{"compound": "Cs2AgCeCl6", "space_group": "Fm-3m", "method": "HSE06", "largest absolute integrated magnetization in any Ce atomic sphere [μ_B]": 0.98}
{"compound": "ReHo3O7", "space_group": "No. 20", "method": "HSE06", "remark": "4f moments left out", "largest absolute integrated magnetization in any Re atomic sphere [μ_B]": 0.87}
{"compound": "WCs2Br6", "space_group": "No. 225", "method": "HSE06", "largest absolute integrated magnetization in any W atomic sphere [μ_B]": 1.35}
{"compound": "SmMnSe2O6Cl", "space_group": "No. 2", "method": "HSE06", "remark": "4f moments left out", "largest absolute integrated magnetization in any Mn atomic sphere [μ_B]": 4.26}